When Cu2Sb2S5 in C2/m is calculated with r²SCAN+rVV10, the resistivity × MFP, worst axis is 55.4 ×10⁻¹⁶ Ω m².

When tetragonal Ba2Pt4CuZn3 in P-4m2, no. 115 is calculated with r2SCAN, the resistivity × MFP, worst axis is 40.8 ×10⁻¹⁶ Ω m².

When orthorhombic V6Cr5Ge in Immm, no. 71 is calculated with r2SCAN, the resistivity × MFP, worst axis is 16.8 ×10⁻¹⁶ Ω m² and the transport spin polarization is -31 %.

When orthorhombic Ca2PdSi3 in Fmmm, no. 69 is calculated with r2SCAN, the resistivity × MFP, worst axis is 48.5 ×10⁻¹⁶ Ω m².